Simulation summary

gas-phase reaction Ga(dmamp)3 → Ga(dmamp)2 + dmamp, dmamp: 1-dimethylamino-2-methyl-2-propoxo; a collision-limit estimate on r2SCAN-D4//PBE0-D3(BJ) (remark: not checked against measurements); log10 of an upper bound on the high-pressure rate constant in s⁻¹ (200 °C) -15.6; log10 of an upper bound on the high-pressure rate constant in s⁻¹ (300 °C) -8.9; log10 of an upper bound on the high-pressure rate constant in s⁻¹ (400 °C) -4.2
gas-phase reaction Rh(iPr-amd)3 → Rh(iPr-amd)2 + iPr-amd, iPr-amd: N,N'-diisopropylacetamidinato; a collision-limit estimate on ωB97M(2)//PBE0-D3(BJ) (remark: not checked against measurements); log10 of an upper bound on the high-pressure rate constant in s⁻¹ (200 °C) -8.6; log10 of an upper bound on the high-pressure rate constant in s⁻¹ (300 °C) -3.0; log10 of an upper bound on the high-pressure rate constant in s⁻¹ (400 °C) 0.9
gas-phase reaction Al(iPrCp)3 → Al(iPrCp)2 + iPrCp; a collision-limit estimate on r2SCAN-D4//PBE0-D3(BJ) (remark: not checked against measurements); log10 of an upper bound on the high-pressure rate constant in s⁻¹ (200 °C) -6.4; log10 of an upper bound on the high-pressure rate constant in s⁻¹ (300 °C) -1.5; log10 of an upper bound on the high-pressure rate constant in s⁻¹ (400 °C) 2.0
gas-phase reaction In(OH) → In + OH; a collision-limit estimate on CCSD(T)//PBE0-D3(BJ) (remark: not checked against measurements; spin-orbit coupling is treated only roughly); log10 of an upper bound on the high-pressure rate constant in s⁻¹ (200 °C) -27.8; log10 of an upper bound on the high-pressure rate constant in s⁻¹ (300 °C) -20.3; log10 of an upper bound on the high-pressure rate constant in s⁻¹ (400 °C) -15.0